Computed values

A neutral native Sn interstitial in MgTl₂SnTe₄ in No. 121 (pure-element reservoirs, 32-atom supercell) was studied in MACE-MPA-0 (machine-learned potential), where its formation energy equals 0.54 eV. Within DFT-LDA, a neutral Cu interstitial in CdHgSeTe in P3m1 (48-atom cell, from the pure elements) (remark: doubtful: it includes the strain energy of another functional's geometry) is found to have a formation energy of 1.41 eV. A neutral vacancy on the Se sublattice in ordered YSe₀.₇₅S₀.₂₅ in No. 221 (pure-element reservoirs, 32-atom supercell) was studied in PET-OMAD-S (machine-learned potential), where its formation energy equals 3.63 eV. A neutral vacancy on the Be sublattice (11-fold site) in Be₄B in No. 129 (40-atom supercell, B-rich conditions) was studied in LAK (remark: doubtful: it includes the strain energy of another functional's geometry), where its formation energy equals 1.04 eV. A neutral vacancy on the Ti sublattice in BaTiRhP₂ in No. 119 (pure-element reservoirs, 25-atom supercell) was studied in DFT (PBEsol), where its formation energy equals 2.94 eV. A neutral Hf vacancy in Hf2TiGe2 in P4/mbm (30-atom cell, from the pure elements) was studied in DFT (PBEsol), where its formation energy equals 3.32 eV. A neutral vacancy on the Sc sublattice (site 3 of 3) in Mg₂Sc₃GaO₈ in No. 8 (pure-element reservoirs, 28-atom supercell) was studied in DFT (PBEsol), where its formation energy equals 13.72 eV. Within mBEEF, a neutral vacancy on the O sublattice (next to 1 Mn and 1 Ta) in Ba₄MnTaO₈ in No. 65 (pure-element reservoirs, 28-atom supercell) (remark: doubtful: it includes the strain energy of another functional's geometry) is found to have a formation energy of 5.38 eV. Within r2SCAN+D3(BJ)-ATM, a neutral Mg-on-Ca antisite in Ca4Mg in I4/m (25-atom cell, Ca-rich) is found to have a formation energy of 0.24 eV. A neutral vacancy on the Pd sublattice (next to 8 Au and 4 Pd) in Pd₃Au₄Cu in No. 12 (pure-element reservoirs, 32-atom supercell) was studied in HSE06 hybrid DFT (remark: doubtful: it includes the strain energy of another functional's geometry), where its formation energy equals 1.09 eV. A neutral Ca-on-Bi antisite in Ca₂GaBi₄ in No. 139 (pure-element reservoirs, 28-atom supercell) was studied in HSE06 hybrid DFT (remark: doubtful: it includes the strain energy of another functional's geometry), where its formation energy equals -0.23 eV. A neutral vacancy on the W sublattice in V₂W in No. 227 (24-atom supercell, W-rich conditions) was studied in r2SCAN meta-GGA, where its formation energy equals 5.97 eV. Within vdW-DF3-opt2, a neutral vacancy on the Au sublattice in AuAgIn₄ in No. 123 (pure-element reservoirs, 24-atom supercell) (remark: doubtful: it includes the strain energy of another functional's geometry) is found to have a formation energy of 0.96 eV. Within r2SCAN meta-GGA, a neutral vacancy on the Li sublattice (site 2 of 2) in Li₂AgMnCl₆ in No. 1 (pure-element reservoirs, 30-atom supercell) is found to have a formation energy of 3.78 eV. A neutral vacancy on the Hf sublattice (site 2 of 4) in ordered HfS₀.₂₅Se₁.₂₅Te₀.₅ in No. 156 (pure-element reservoirs, 36-atom supercell) was studied in HSE06+D3(BJ) (remark: doubtful: it includes the strain energy of another functional's geometry), where its formation energy equals 5.48 eV. Within PET-OMAD-S (machine-learned potential), a neutral vacancy on the Ga sublattice (site 3 of 3) in Y₂Ir₃CoGa₄ in No. 115 (pure-element reservoirs, 30-atom supercell) is found to have a formation energy of 1.47 eV. A neutral Mo-on-Ta antisite in Ta₂Mo₃ in No. 139 (25-atom supercell, Mo-rich conditions) was studied in r2SCAN meta-GGA, where its formation energy equals -0.15 eV. Within r2SCAN meta-GGA, a neutral vacancy on the O sublattice (site 3 of 4) in La₄RhO₇ in No. 12 (pure-element reservoirs, 36-atom supercell) is found to have a formation energy of 3.08 eV. A neutral vacancy on the Y sublattice in Y₂HfP₃ in No. 139 (pure-element reservoirs, 30-atom supercell) was studied in PET-OMAD-S (machine-learned potential), where its formation energy equals 5.05 eV. Within PET-OMAD-S (machine-learned potential), a neutral vacancy on the Ir sublattice (site 3 of 3) in Ir₃Rh in No. 12 (32-atom supercell, Ir-rich conditions) is found to have a formation energy of 1.95 eV. Within GAM, a neutral vacancy on the Al sublattice in Ga₄Al₃Sb₇ in No. 146 (pure-element reservoirs, 28-atom supercell) (remark: doubtful: it includes the strain energy of another functional's geometry) is found to have a formation energy of 0.80 eV. A neutral vacancy on the Sc sublattice (6-fold site) in CaMgSc₄O₈ in No. 160 (pure-element reservoirs, 28-atom supercell) was studied in MACE-MPA-0 (machine-learned potential), where its formation energy equals 11.70 eV. Within DFT (PBEsol), a neutral Mg vacancy (next to 2 Bi and 10 Mg) in Mg14MnBi in P-6m2 (32-atom cell, from the pure elements) is found to have a formation energy of 0.58 eV. Within DFT-LDA, a neutral Mg-on-Ti antisite in Mg₂TiO₄ in No. 55 (pure-element reservoirs, 28-atom supercell) (remark: doubtful: it includes the strain energy of another functional's geometry) is found to have a formation energy of 6.66 eV.